First-principles data

r²SCAN+rVV10 gives the reaction O-H* + Ru(tmm)(CO)3 → O-Ru(CO)3(tmm·H)* (Ru(tmm)(CO)3 = tricarbonyl(trimethylenemethane)ruthenium) on m-HfO$_2$(-111) with surface hydroxyls present as bridging OH (2.3 nm⁻²) and terminal OH (2.3 nm⁻²) (1.31 nm² of surface per supercell) (remark: this method missed its lab check on barriers; a lower path may exist; the adsorbed and transition states count from slightly different forms of the surface; the reference surface relaxed to a lower form; the surface rearranged as it relaxed) a reaction barrier from the adsorbed state of 1.31 eV. rev-vdW-DF2//r²SCAN+rVV10 predicts that the reaction C6H6N* + NH3 → aniline + NH2* at a full inhibitor layer of aniline (bound by aniline → C6H6N* + ½ H2; 2.7 per nm²) on W(110) (clean surface) (1.48 nm² of surface per supercell) (remark: r2SCAN+rVV10 missed its lab check on layers' densities and losses) has an E$_{TS}$ − E(separated reactants) of 0.38 eV, a final-state energy with products adsorbed, relative to reactants at infinite separation of 0.33 eV, a reaction energy from the separated reactants to the separated products of 1.35 eV and a product desorption energy of 1.03 eV. transition-state theory on optB88-vdW//r²SCAN+rVV10 gives bis(cyclopentadienyl)dimethylhafnium adsorbed on a full inhibitor layer of trimethoxy(propyl)silane (bound by Si(nPr)(OMe)3 → SiC6H15O3* + ½ H2; 1.9 per nm²), less one molecule per cell, on Ru(0001) (clean surface) (1.57 nm² of surface per supercell) (remark: not checked against measurements; with estimated vibrations) an Arrhenius activation energy of molecular desorption at 250 °C of 1.58 eV, a common logarithm of k$_{des}$ in s⁻¹ for the molecularly adsorbed species leaving intact at 150 °C of 1.5, a common logarithm of k$_{des}$ in s⁻¹ for the molecularly adsorbed species leaving intact at 250 °C of 5.1 and a common logarithm of k$_{des}$ in s⁻¹ for the molecularly adsorbed species leaving intact at 350 °C of 7.6. transition-state theory on optB88-vdW//r²SCAN+rVV10 gives the reaction Mo(cht)(CO)3 → Mo(cht)(CO)2* + CO* (Mo(cht)(CO)3 = tricarbonyl(cycloheptatriene)molybdenum) at a full inhibitor layer of trimethoxy(propyl)silane (bound by Si(nPr)(OMe)3 → SiC5H13O2* + CH3O*; 1.7 per nm²) on clean (100) surface of TiN (1.78 nm² periodic slab, gas held at 10 Pa) (remark: not checked against measurements; the top may be a constrained point on the way into the layer; with estimated vibrations) a log k (base 10, k in s⁻¹) for the surface reaction from the adsorbed state at 250 °C of -2.8. transition-state theory on optB88-vdW//r²SCAN+rVV10 predicts that RuO4 adsorbed on α-cristobalite SiO$_2$(101) slab terminated with chlorine at 4.9 atoms/nm² (1.63 nm² of surface per supercell) (remark: not checked against measurements) has an Arrhenius activation energy of molecular desorption at 250 °C of 0.32 eV, a common logarithm of k$_{des}$ in s⁻¹ for the molecularly adsorbed species leaving intact at 150 °C of 11.3, a common logarithm of k$_{des}$ in s⁻¹ for the molecularly adsorbed species leaving intact at 250 °C of 12.1, a common logarithm of k$_{des}$ in s⁻¹ for the molecularly adsorbed species leaving intact at 350 °C of 12.6 and a common logarithm of k$_{des}$ in s⁻¹ for the molecularly adsorbed species leaving intact at 450 °C of 12.9. rev-vdW-DF2//r²SCAN+rVV10 predicts that the reaction Co(iPr-amd)2 → C16H33CoN4* + H* (by C-H scission; Co(iPr-amd)2 = bis(N,N'-diisopropylacetamidinato)cobalt) on Cu(111) (clean surface) (1.48 nm² of surface per supercell) (remark: r2SCAN+rVV10 missed its lab check on barriers) has an E$_{TS}$ − E(separated reactants) of -0.68 eV.